Simulation summary

## In-Ga-Zn oxide (amorphous, 1:2:1 metal atomic ratio), O atom (bonded to 2 In, 1 Ga and 1 Zn at 1.86 to 2.26 Å), quenched sample no. 1, free of defects
HSE06 on r²SCAN geometries results
remark: such values missed their lab check; a learned potential made the glass
¹⁷O quadrupole coupling constant (C_Q): -1.79 MHz

## amorphous In-Ga-Zn oxide (In:Ga:Zn = 2:1:1), O atom (bonded to 3 In and 1 Ga; 2.74 Å from the defect) at an O vacancy holding two H (charge 0; as two H on metals; the missing O was bonded to 4 In; nearest metals In at 1.9 Å, In at 2.4 Å, In at 2.6 Å, In at 3.5 Å and In at 3.6 Å)
LAK on r²SCAN geometries results
remark: such values missed their lab check; a learned potential made the glass; includes a lasting rearrangement of the glass; the sign means little, as η is near 1
¹⁷O quadrupole coupling constant (C_Q): 2.36 MHz

## a-InGaZnO₄ (cooling rate 270 K/ps), O atom (bonded to 3 In and 1 Ga; 3.32 Å from the defect) at interstitial H (charge -1; as H on metal; nearest metals In at 1.8 Å, In at 1.9 Å, In at 2.6 Å, Zn at 3.2 Å and In at 3.6 Å)
r²SCAN results
remark: such values missed their lab check; a learned potential made the glass; usually not the lowest form at this charge
¹⁷O quadrupole coupling constant (C_Q): -2.65 MHz
η (EFG): 0.56

## In-Ga-Zn oxide (amorphous, 3:2:1 metal atomic ratio), O atom (bonded to 2 Ga and 2 Zn; 3.95 Å from the defect) at an O vacancy (charge 0; the missing O was bonded to 2 In and 2 Ga; nearest metals In at 1.9 Å, Ga at 2.2 Å, In at 2.3 Å, Ga at 2.4 Å and In at 2.9 Å)
LAK on r²SCAN geometries results
remark: such values missed their lab check; a learned potential made the glass
¹⁷O quadrupole coupling constant (C_Q): 2.11 MHz

## In-Ga-Zn oxide (amorphous, 1:1:2 metal atomic ratio), O atom (bonded to 1 In, 1 Ga and 1 Zn at 1.84 to 2.25 Å), quenched sample no. 4, free of defects
r²SCAN with semicore states results
remark: such values missed their lab check; a learned potential made the glass
¹⁷O quadrupole coupling constant (C_Q): 3.72 MHz

## In-Ga-Zn oxide (amorphous, 10:1:1 metal atomic ratio), O atom (bonded to 2 In and 1 Zn; 3.65 Å from the defect) at interstitial H (charge +1; as a hydroxyl; nearest metals In at 2.7 Å, In at 2.7 Å, In at 2.8 Å, In at 2.8 Å and In at 2.9 Å)
LAK on r²SCAN geometries results
remark: such values missed their lab check; a learned potential made the glass
¹⁷O quadrupole coupling constant (C_Q): 3.60 MHz

## amorphous-phase In₂O₃, O atom (bonded to 4 In at 2.10 to 2.39 Å), quenched sample no. 3, free of defects
r²SCAN results
remark: such values missed their lab check; a learned potential made the glass
¹⁷O quadrupole coupling constant (C_Q): 2.77 MHz
η (EFG): 0.29

## In-Ga-Zn oxide (amorphous, 3:1:2 metal atomic ratio), O atom (neighbours Zn at 1.95 Å (which has 4 O), Zn at 2.14 Å (4 O), In at 2.16 Å (5 O), In at 2.25 Å (5 O); 2.63 Å from the defect) at an O vacancy (charge 0; the missing O was bonded to 1 In and 3 Zn; nearest metals In at 1.7 Å, Zn at 2.0 Å, Zn at 2.3 Å, Zn at 2.5 Å and Zn at 3.4 Å)
r²SCAN results
remark: such values missed their lab check; a learned potential made the glass; it may ionize in a larger cell
¹⁷O quadrupole coupling constant (C_Q): 3.05 MHz
η (EFG): 0.57

## In-Ga-Zn oxide (amorphous, 1:1:4 metal atomic ratio), O atom (bonded to 1 In and 3 Zn; 2.67 Å from the defect) (the lower in coupling of 2 such) at an O vacancy holding one H (charge -1; as H on metal; the missing O was bonded to 4 Zn; nearest metals Zn at 1.5 Å, Zn at 1.7 Å, In at 2.1 Å, Zn at 2.7 Å and Zn at 3.3 Å)
HSE06 on r²SCAN geometries results
remark: such values missed their lab check; a learned potential made the glass; it may ionize in a larger cell; metals trap two of the electrons, and in HSE06 such forms are almost never as stable as charge +1
¹⁷O quadrupole coupling constant (C_Q): 1.68 MHz

## amorphous In-Ga oxide (In:Ga = 3:1), O atom (bonded to 1 In and 2 Ga; 1.83 Å from the defect) at interstitial H (charge -1; as a hydroxyl; nearest metals In at 2.7 Å, In at 2.7 Å, In at 2.7 Å, Ga at 2.8 Å and In at 3.2 Å)
r²SCAN results
remark: such values missed their lab check; a learned potential made the glass; metals trap two of the electrons, and in HSE06 such forms are almost never as stable as charge +1; includes a lasting rearrangement of the glass
¹⁷O quadrupole coupling constant (C_Q): 4.16 MHz
η (EFG): 0.54

## amorphous In-Zn mixed oxide with a molar In-to-Zn ratio of 1:1, O atom (bonded to 2 In and 2 Zn at 2.01 to 2.26 Å), quenched sample no. 2, free of defects
LAK on r²SCAN geometries results
remark: such values missed their lab check; a learned potential made the glass
¹⁷O quadrupole coupling constant (C_Q): 3.23 MHz

## amorphous In-Zn oxide (In:Zn = 1:3), O atom (bonded to 2 In and 2 Zn; 2.85 Å from the defect) at an O vacancy (charge 0; the missing O was bonded to 4 Zn; nearest metals Zn at 1.5 Å, Zn at 1.9 Å, Zn at 2.2 Å, Zn at 2.3 Å and Zn at 3.3 Å)
r²SCAN results
remark: such values missed their lab check; a learned potential made the glass; includes a lasting rearrangement of the glass
¹⁷O quadrupole coupling constant (C_Q): -2.41 MHz
η (EFG): 0.35